First-principles data

When B2 PdIn (at the r2SCAN equilibrium geometry) is calculated with DFT-PBEsol, the product ρλ of resistivity and mean free path (constant mean free path) is 8.89 ×10⁻¹⁶ Ω m². When an unsupported 2-cation-layer (111) slab cleaved from ferroelectric o-ZrO₂ (Pca21) (polar along c, each face carrying 4 H₂O per 46 Å² cell, with 1 H⁺ fewer on the positive face and 1 more on the negative face) is calculated with r2SCAN+rVV10 (remark: not checked against measurements), the mean bond length in cation layer 1 (counted from the polarization's positive face) is 2.154 Å and the mean bond length in cation layer 2 (counted from the polarization's positive face) is 2.147 Å. When an O vacancy near the interface of HfO₂/SiO₂ on Si(001) (0.5 Å into the amorphous SiO2 from interface 2, the first interface of SiO2 with HfO2, at a site bonded to 2 Hf + 1 Si) is calculated with DFT-HSE06 (remark: one site in one model; one charge is only metastable; the defect moves or rebonds away from this site; a nearby site is lower; a lower state of another sort isn't counted; this method missed its lab check; includes rebonding), the mass-weighted displacement ΔQ between the charge states (+2/+1) is 11.7 amu^½ Å. When the prismatic edge ⟨a⟩ dislocation in Hf (P6₃/mmc, no. 194) (1/3⟨11-20⟩(1-100) slip system, dislocation line along [0001], dipole supercell with cores 24 Å apart) is calculated with RPBE on PBEsol geometries (remark: not checked against measurements), the line energy (core and elastic parts) is 0.905 eV/Å. We ran DFT-r2SCAN on W on the Al site in GaAl₇N₈ (Cm, no. 8) (chemically ordered alloy, 4b site, 4 N neighbors, mean bond length 1.89 Å) (remark: this charge state isn't settled) and found that its distance from the W atom to its nearest neighbour, N (charge 0) is 2.02 Å, its displacement of the W atom from the lattice site (charge 0) is 0.22 Å, its distance from the W atom to its nearest neighbour, N (charge -1) is 2.06 Å, its displacement of the W atom from the lattice site (charge -1) is 0.54 Å, its distance from the W atom to its nearest neighbour, N (charge -2) is 2.12 Å and its displacement of the W atom from the lattice site (charge -2) is 0.27 Å. When N on O's site in MgO (Fm-3m) (charge +1, spin 1, about D3d symmetry, nucleus: Mg with 5 O at 2.01 to 2.10 Å and 1 N at 2.22 Å, 2.22 Å from the atom with the most spin, mean of 6 alike) is calculated with DFT-HSE06 (remark: the isotropic part lacks core polarization), the principal ²⁵Mg hyperfine value (smallest in size) is 0.66 MHz, the principal ²⁵Mg hyperfine value (middle in size) is 2.38 MHz and the principal ²⁵Mg hyperfine value (largest in size) is 2.39 MHz. When an O atom (bonded to 1 In and 3 Zn at 2.01 to 2.15 Å) in amorphous InZnO_x (In/Zn = 1/5) (no defects, quench #2) is calculated with DFT-r2SCAN (remark: such values missed their lab check; a learned potential made the glass), the quadrupole coupling C_Q of ¹⁷O is -1.39 MHz and the field-gradient asymmetry η is 0.50. We ran DFT-r2SCAN on an O atom (bonded to 3 In at 2.03 to 2.18 Å) in low-density a-InGaZnO₄ (ρ = 5.53 g/cm³) (no defects, quench #5) (remark: such values missed their lab check; a learned potential made the glass) and found that its quadrupole coupling C_Q of ¹⁷O is 4.06 MHz and its field-gradient asymmetry η is 0.72. We ran r2SCAN+rVV10 on h-BN-like layered hexagonal ZnO (layers held flat) (on a wurtzite-phase (0001) template at +2% epitaxial strain) (remark: not checked against measurements) and found that its energy relative to the wurtzite film is 150.6 meV per formula unit. We ran scalar-relativistic r2SCAN on an isolated neutral Na–K atom pair (energetically most favorable electronic state identified) and found that its highest occupied orbital energy (0.4 Å apart) is -4.41 eV, its highest occupied orbital energy (0.45 Å apart) is -4.87 eV, its highest occupied orbital energy (0.5 Å apart) is -4.29 eV, its highest occupied orbital energy (0.6 Å apart) is -3.38 eV, its highest occupied orbital energy (0.7 Å apart) is -2.37 eV and its highest occupied orbital energy (0.8 Å apart) is -3.55 eV. When the gas-phase ion-pair formation e⁻ + Se(vinyl)Cl → SeCl⁻ + C2H3⁺ + e⁻ is calculated with r2SCAN-D4//ωB97X-D3(BJ) (remark: not checked against measurements), the thermochemical threshold energy at 0 K is 9.32 eV. When an isolated neutral Ne–Ti atom pair (pair energy minus the sum of the isolated-atom energies, lowest state found) is calculated with scalar-relativistic LDA (remark: not checked against measurements), the interaction energy (2.6 Å apart) is -0.034 eV and the interaction energy (2.8 Å apart) is -0.042 eV. We ran ωB97X-D3(BJ) on gaseous SiClI2⁺ (singlet, cation of: chlorodiiodosilyl radical) and found that its Hirshfeld charge on the Si atom is 0.42 e, its Hirshfeld charge on the Cl atom is 0.08 e and its Hirshfeld charge on each I atom is 0.25 e. We ran DFT-r2SCAN on Ge-site C impurity at the 90-degree Shockley partial dislocation in Ge (Fd-3m, no. 227) (Burgers vector 1/6⟨112⟩, line along ⟨110⟩, glide plane (111), core structure: glide set, with the double-period reconstruction, one defect per 16.1 Å of line) and found that its distance from C to its nearest atom (in the bulk, charge 0) is 2.1 Å, its Löwdin charge of C (in the bulk, charge 0) is -0.61 e and its relaxation volume (in the bulk, charge 0) is -27.0 Å³. We ran ωB97M-V/SMD//B3LYP-D4 with no outer waters on the aqueous [Bi(OH)₂(H₂O)₄]⁺ ion (roughly octahedral, singlet) and found that its HOMO energy is -10.473 eV, its LUMO energy (may be a diffuse state) is 0.639 eV, its continuum solvation energy is -343.4 kJ/mol and its dipole moment (about the center of mass) is 7.14 D. When a surface Ir atom (bonded to 9 Ir, and to S of the adsorbate; 1.2 Å below the adsorbate-free surface's top heavy atom) beside intact adsorbed H2S on (111) surface of iridium with 25% of its fcc hollows occupied by oxygen in a 2×2 superstructure (adsorbed at a surface density of 0.98 × 10¹⁴ per cm²) is calculated with PBEsol ΔSCF on r2SCAN+rVV10 geometries, the core-level Ir 4f7/2 binding energy (from the Fermi level, calibrated to one measured line) is 60.52 eV and the core-level Ir 4f7/2 binding-energy shift (relative to the substrate's own line) is -0.29 eV.